DFT results

formula & symmetry & case & method & electron work function [eV] \\
\hline
ZrTiGe2Si2 & C2 & (100) surface, 6.6 Å film & rSCAN & 4.23 \\